Simulation summary

Q: What does r²SCAN give for Sc3SeTe2 (Immm)?
A: The D(E) averaged from about 0.2 eV below to about 0.2 eV above EF is 0.612 states/eV per atom.